{"compound": "SiGe", "space_group": "Pmma", "system": "+1.5% biaxial strain in the (010) plane", "method": "PET-OMat-S (machine-learned potential)", "energy relative to the unstrained cell [meV/atom]": 5.075, "mean in-plane stress, positive in tension [GPa]": 2.420}
{"compound": "Sr3Sc2O6", "space_group": "I4/mmm", "system": "+2.4% biaxial strain in the (001) plane", "method": "r²SCAN+rVV10", "energy relative to the unstrained cell [meV/atom]": 12.73, "mean in-plane stress, positive in tension [GPa]": 5.534}
{"compound": "zinc-blende CdSe", "system": "-1% biaxial strain in the (110) plane", "method": "DFT-LDA", "energy relative to the unstrained cell [meV/atom]": 1.562, "mean in-plane stress, positive in tension [GPa]": -0.837}
{"compound": "SrAl2S4", "space_group": "I422", "system": "+1.6% biaxial strain in the (110) plane", "method": "r2SCAN meta-GGA", "energy relative to the unstrained cell [meV/atom]": 3.700, "mean in-plane stress, positive in tension [GPa]": 1.529}
{"compound": "Li2LaAlO4", "space_group": "I-42m", "system": "+2.4% biaxial strain in the (110) plane", "method": "DFT-LDA", "energy relative to the unstrained cell [meV/atom]": 6.645, "mean in-plane stress, positive in tension [GPa]": 4.097}
{"compound": "orthorhombic SiS2", "system": "-0.5% uniaxial strain along [100]", "method": "PET-OMat-S+D3(BJ) (machine-learned potential)", "energy relative to the unstrained cell [meV/atom]": 0.055, "uniaxial stress, positive in tension [GPa]": -0.149}
{"compound": "HgZnCdSe3", "space_group": "Cc", "system": "-1% uniaxial strain along [010]", "method": "r2SCAN meta-GGA", "energy relative to the unstrained cell [meV/atom]": 0.446, "uniaxial stress, positive in tension [GPa]": -0.532}
{"compound": "AlIn3P3Sb", "space_group": "Pm", "system": "-1.2% uniaxial strain along [100]", "method": "r2SCAN meta-GGA", "energy relative to the unstrained cell [meV/atom]": 0.703, "uniaxial stress, positive in tension [GPa]": -0.702}
{"compound": "Ga2SeS", "space_group": "P3m1", "system": "+1% uniaxial strain along [1-100]", "method": "r²SCAN+D3(BJ)", "energy relative to the unstrained cell [meV/atom]": 0.733, "uniaxial stress, positive in tension [GPa]": 1.013}
{"compound": "B20 RuGe", "system": "+0.75% biaxial strain in the (111) plane", "method": "PET-OMat-S (machine-learned potential)", "energy relative to the unstrained cell [meV/atom]": 1.587, "mean in-plane stress, positive in tension [GPa]": 2.356}
{"compound": "chalcopyrite CdGeP2", "space_group": "I-42d", "system": "-1% biaxial strain in the (001) plane", "method": "PET-OMat-S (machine-learned potential)", "energy relative to the unstrained cell [meV/atom]": 1.289, "mean in-plane stress, positive in tension [GPa]": -0.923}
{"compound": "Cs2P2SO5", "space_group": "Imm2", "system": "-1% biaxial strain in the (001) plane", "method": "r2SCAN meta-GGA", "energy relative to the unstrained cell [meV/atom]": 0.487, "mean in-plane stress, positive in tension [GPa]": -0.330}
{"compound": "Al3P2As", "space_group": "I-4m2", "system": "+0.5% biaxial strain in the (001) plane", "method": "r2SCAN meta-GGA", "energy relative to the unstrained cell [meV/atom]": 0.433, "mean in-plane stress, positive in tension [GPa]": 0.657}
{"compound": "In2GaP3", "space_group": "P3m1", "system": "-2.25% biaxial strain in the (0001) plane, other dimensions held", "method": "PET-OMat-S (machine-learned potential)", "energy relative to the unstrained cell [meV/atom]": 12.45, "mean in-plane stress, positive in tension [GPa]": -3.785}
{"compound": "Cd8S6SeTe", "space_group": "R3m", "system": "-1% uniaxial strain along [0001]", "method": "DFT (PBEsol)", "energy relative to the unstrained cell [meV/atom]": 0.529, "uniaxial stress, positive in tension [GPa]": -0.647}
{"compound": "In3Al2P3Sb2", "space_group": "R3m", "system": "+0.75% shear strain between [11-20] and [0001]", "method": "SevenNet-0 (machine-learned potential)", "energy relative to the unstrained cell [meV/atom]": 0.075, "shear stress [GPa]": 0.117}
{"compound": "CdSiF6", "space_group": "R-3", "system": "+2% biaxial strain in the (10-10) plane, other dimensions held", "method": "DFT (PBEsol)", "energy relative to the unstrained cell [meV/atom]": 2.233, "mean in-plane stress, positive in tension [GPa]": 1.338}
{"compound": "SeS2", "space_group": "C2", "system": "+1% uniaxial strain along [010]", "method": "BEEF-vdW", "remark": "doubtful: it relaxed to a cell whose proportions differ from the given one's by over 8%", "energy relative to the unstrained cell [meV/atom]": 0.007, "uniaxial stress, positive in tension [GPa]": 0.040}
{"compound": "CdZn3Hg2S5Se", "space_group": "Cm", "system": "+2.4% biaxial strain in the (001) plane", "method": "PET-MAD-S 1.6+D3(BJ) (machine-learned potential)", "energy relative to the unstrained cell [meV/atom]": 8.737, "mean in-plane stress, positive in tension [GPa]": 2.545}
{"compound": "LiScPtSn", "space_group": "F-43m", "system": "+3% biaxial strain in the (001) plane, other dimensions held", "method": "TPSS", "energy relative to the unstrained cell [meV/atom]": 20.27, "mean in-plane stress, positive in tension [GPa]": 6.204}
{"compound": "InPS3Se", "space_group": "P1", "system": "+3% uniaxial strain along [001], other dimensions held", "method": "DFT (PBEsol)", "energy relative to the unstrained cell [meV/atom]": 2.561, "uniaxial stress, positive in tension [GPa]": 1.051}
{"compound": "RbPbTlBr6", "space_group": "P312", "system": "-0.75% biaxial strain in the (11-20) plane", "method": "r2SCAN meta-GGA", "energy relative to the unstrained cell [meV/atom]": 0.135, "mean in-plane stress, positive in tension [GPa]": -0.071}
{"compound": "SrCdAsI", "space_group": "R-3m", "system": "-1% biaxial strain in the (0001) plane", "method": "rVV10", "energy relative to the unstrained cell [meV/atom]": 1.382, "mean in-plane stress, positive in tension [GPa]": -0.681}
{"compound": "Cs3TlF4", "space_group": "R3m", "system": "+2% biaxial strain in the (0001) plane, other dimensions held", "method": "r2SCAN meta-GGA", "energy relative to the unstrained cell [meV/atom]": 3.162, "mean in-plane stress, positive in tension [GPa]": 0.914}